Simulation summary

When NaAgH2O2 in P21212, no. 18 is calculated with PBE0@PBE, the calculated energy band gap is 3.26 eV.